{"compound": "Mn2GeCl6", "space_group": "C2/m, no. 12", "method": "r2SCAN+U+rVV10", "electron effective mass along a direction 7° from [101] [m_0]": 1.5, "electron effective mass along the b axis [m_0]": 2.4, "electron effective mass along a direction 9° from [10−1] [m_0]": 9.8}
{"compound": "Tl2TcF6", "space_group": "P-3m1, no. 164", "method": "r2SCAN", "me* (∥ ab) [m_0]": 27}